Simulation summary

optPBE-vdW gives the (11-20) surface of MgSc2Hf (space group R-3m) (11.1 Å film) a density of states within about 0.2 eV of the Fermi level of 1.361 states/eV per atom. r2SCAN+D3(BJ)-ATM predicts that a 2D slab of MoTiSe4 (space group Cm, monoclinic) (layer count 1) has a density of states within about 0.2 eV of the Fermi level of 0.538 states/eV per atom. DFT-PBEsol gives ordered In0.8Al0.2P0.2Sb0.8 (space group Imm2, orthorhombic) a density of states within about 0.2 eV of the Fermi level of 0.015 states/eV per atom. DFT-PBEsol predicts that the (100) surface of LaAu2GaSi (space group P4/nmm) (4.3 Å film) has a density of states within about 0.2 eV of the Fermi level of 0.829 states/eV per atom.